At the GGA-PBEsol level, randomly placed interstitial N atoms in NiAl in Pm-3m (11.8 per 100 lattice sites) shows a typical nearest-neighbour N–N separation of 3.08 Å, a typical separation of N from its nearest Al neighbour of 1.91 Å, a typical separation of N from its nearest Ni neighbour of 1.90 Å, a typical nearest-neighbour Al–Al separation of 2.77 Å, a typical separation of Al from its nearest Ni neighbour of 2.38 Å and a typical nearest-neighbour Ni–Ni separation of 2.57 Å.
According to DD-PBE0 on HSE06 geometries, the silicon vacancy in β-Si3N4 (charge 0, spin 1, about Cs symmetry, nucleus: Si with 4 N at 1.73 to 1.74 Å, 4.38 Å from the atom with the most spin, mean of 2 alike) (remark: the isotropic part lacks core polarization) has a ²⁹Si a_iso of -2.16 MHz and an anisotropic part b of the silicon-29 hyperfine interaction (where A∥ = a + 2b) of -0.39 MHz.
At the r²SCAN level, an O atom (bonded to 2 Ga and 2 Zn; to 1 Ga and 2 Zn without the defect; 2.33 Å from the defect) at an O vacancy holding one H (charge +1; as H on metal; the missing O was bonded to 2 Ga and 2 Zn; nearest metals Zn at 1.6 Å, Zn at 2.2 Å, Ga at 2.3 Å, Ga at 2.6 Å and Ga at 3.5 Å) in InGaZnO4 (amorphous, quench rate = 3 K/ps) (remark: such values missed their lab check; a learned potential made the glass) shows a ¹⁷O NMR quadrupolar coupling parameter C_Q of -1.28 MHz and an EFG tensor asymmetry of 0.47.
At the rev-vdW-DF2 level, S at a subsurface interstitial site of Si-terminated CoSi2(111) (2.0 S atoms/nm², lowest-energy site within 2.58 Å below the surface) (remark: metastable, as a structure with a displaced host atom lies over 1 eV lower) shows a frequency ν of the softest of the three localized S modes with the host held fixed of 310 cm^-1, a middle of the three vibrational frequencies of S (host atoms fixed) of 320 cm^-1 and a wavenumber ν̃ of the highest of three localised sulfur vibrations in a static lattice of 357 cm^-1.
At the r2SCAN+rVV10 level, a surface Ru atom (bonded to H and 9 Ru; level with the adsorbate-free surface's top heavy atom) beside intact adsorbed SiH3(NiPr2) on clean Ru(0001) surface (adsorption density 0.99 nm⁻²) (remark: at best metastable, as a reacted form is lower) shows a r(Ru-H) of 1.97 Å, a smallest bond length d(Ru–Ru) of 2.59 Å and a longest Ru–Ru bond length of 2.72 Å.
At the PBE0-D3(BJ)//ωB97X-D3(BJ) level, the reactant-side complex on the gas-phase abstraction pathway from Zn(C2H5)2 + Cl to Zn(C2H4)(C2H5) + HCl (total electron spin 1/2) (remark: not checked against measurements) shows a 298 K enthalpy referenced to the isolated reactants of -214.6 kJ/mol.
At the r2SCAN+rVV10 level, erbium-doped ZrO2, monoclinic P21/c polymorph, 6.25% cation-site substitution, 1.56% of O sites vacant as compensation (fully relaxed Zr30Er2O63 supercell, one special quasi-random structure) (remark: not checked against measurements) shows a B_H of 181 GPa and a shear modulus (Voigt–Reuss–Hill average) of 87 GPa.
At the GGA-PBEsol level, orthorhombic SrPtSn in No. 62 (r2SCAN-relaxed structure, b < a < c) shows a ballistic-limit conductance per cross-sectional area, current crossing the (111) plane of 0.335 ×10¹⁵ S/m².
According to transition-state theory with Eckart tunneling on ωB97M-V//ωB97X-D3(BJ), the gas-phase ligand exchange Ru(C2H5)Cp(CO)2 + AlI3 → RuCpI(CO)2 + Al(C2H5)I2 (remark: not checked against measurements) has a log10(k_∞/k_coll) at 100 °C of -8.5, a log10(k_∞/k_coll) at 200 °C of -8.2, a log10(k_∞/k_coll) at 300 °C of -8.0 and a log10(k_∞/k_coll) at 400 °C of -7.8.
At the transition-state theory on rev-vdW-DF2//r2SCAN+rVV10 level, the reaction MoF6 → MoF5* + F* at a full inhibitor layer of 3-hexyne (bound by hexyne → C6H9* + ½ H2; 3.4 per nm²) on clean W(110) surface (1.48 nm² periodic slab, gas held at 10 Pa) (remark: not checked against measurements; a product has no bond to the surface, and might desorb; each molecule is taken to wait as the bound ion; from a constrained structure, not a true saddle; its electronic state is in doubt; the adsorbed precursor is ionized, so this holds only at about one per cell; the product can fall back, so it assumes a further step that takes 1 s; with estimated vibrations) shows a log10 of the net turnover frequency in s⁻¹ at 250 °C, neglecting competing reactions of -3.5, a log10 of the net turnover frequency in s⁻¹ at 400 °C, neglecting competing reactions of -5.6 and a log10 of the net turnover frequency in s⁻¹ at 550 °C, neglecting competing reactions of -6.8.
According to r2SCAN-D4//PBE0-D3(BJ), the gas-phase reaction TiCp(OMe)3 + H2O → TiCp(OH)(OMe)2 + MeOH (remark: not checked against measurements; the barrier from the reactants' complex may be much higher) has a Δ‡H (one step, 298 K, from separated reactants) of 16.6 kJ/mol.
According to DD-PBE0 on r2SCAN+rVV10 geometries, rutile TiO2 ((100) film strained 50% of the way to the lattice of SnO2, space group Pnn2) (remark: not checked against measurements) has a calculated energy gap of 3.20 eV.
At the HISS level, V_O + 2 F near the a-HfO2/a-In2O3 interface (in the amorphous In2O3, 2.4 Å away from interface 1) (remark: one site in one model; shallow levels aren't counted) shows a stable charge state across the a-In2O3 band gap of 0.00 e.
At the r2SCAN+rVV10 level, S/Mo(100) with 2.5 S atoms nm⁻² adsorbed on the originally clean surface (0.79 nm² surface cell) (remark: from a provisional projection; r2SCAN+rVV10's magnetism here may be an artefact) shows a mean S-Mo ICOHP for added S bonded to 5 Mo of -2.39 eV and a mean S-Mo bond order (ICOBI) for added S bonded to 5 Mo of 0.36.
According to GGA-PBEsol, diamond-cubic Ge in No. 227 has a d(Ge–Ge) for the 4 nearest Ge neighbours of 2.47 Å.
According to r2SCAN+rVV10//rev-vdW-DF2, the surface step SiH3OC(CH3)(CHC(CH3)(O))* → SiH2OC(CH3)(CHC(CH3)(O))* + H* on the Si-terminated NiSi2(111) surface (remark: not checked against measurements; a lower, chelated state may have been missed) has a Δ_rE for separately adsorbed species of -0.82 eV.